Computed values

Compound; Space group; System; Method; Remark; Result; lab value
(11-20)-oriented Sn2GeSe3 surface; P3m1; 8.2 Å thin film; HSE06; -; electron affinity (EA) 3.7 eV; -
(110)-oriented SrCaO2 surface; P4/mmm; 17.4 Å thin film; PBEsol; -; ionization potential (IP) 3.7 eV; -
VAu3; P4/nmm; (100) surface, 6.2 Å film; r2SCAN; -; WF 4.7 eV; -
GaMoO4F; P4/nmm; (100) surface, 13.6 Å film; r2SCAN+rVV10; -; electron affinity (EA) 4.9 eV; -
ZrIrAs; Imm2; neutral As_i center, 24-atom supercell, referenced to the pure elements; MACE-MPA-0 (machine-learned potential); -; formation enthalpy 1.7 eV; -
HfSn2S6; C2/m; -; r2SCAN; -; hole effective mass (harmonic mean over directions) 0.755 m₀; -
corundum-type In2O3; -; -; HSE06; -; median energy of optical transitions 9.463 eV; -
defect chalcopyrite HgAl2Te4; -; -; r2SCAN; -; "unit-cell parameter a 6.230 Å; cell length c 11.89 Å"; a = 6.004, c = 12.11 Å (defect chalcopyrite, 298 K, structure assignment uncertain)
(110)-oriented Mg5ZnGa4 surface; P4/mmm; 4.7 Å thin film; PBEsol; -; WF 4.0 eV; -
(10-10)-oriented Ca2Pd6Ge3 surface; P-62m; 6.3 Å thin film; r2SCAN+SOC; -; WF 3.4 eV; -
CaPd4Au8; C2/m; neutral V_Au center (10-fold site), 26-atom supercell, referenced to the pure elements; HSE06; doubtful: it includes the strain energy of another functional's geometry; formation enthalpy 1.1 eV; -
Ag2HfCl6; -; neutral V_Cl center in a sheet, 36-atom supercell, referenced to the pure elements; PBEsol; -; formation enthalpy 3.1 eV; -
W4Mo4Cr; Fmmm; -; PBEsol+DMFT; -; "largest long-lived d-shell local moment in the paramagnetic state 0.224 μB; max. instantaneous d moment 1.965 μB; quasi-particle mass in units of the bare band mass 1.108"; -
Mo3S3Br; R-3; neutral Br_Mo center, 28-atom supercell; MS0; -; density of states within about 0.4 eV of the Fermi energy 0.416 states/eV per atom; -
L12 Pd3Cu; -; -; PET-OMAD-S (machine-learned potential); -; "polycrystalline longitudinal elastic wave velocity vl 4.608 km s⁻¹; speed of sound (shear waves, polycrystal) 2.049 km s⁻¹; θD from the mean sound velocity 286.9 K"; -
PtPdGe; P4/nmm; -; r2SCAN; -; density of states within about 0.4 eV of the Fermi energy 0.219 states/eV per atom; -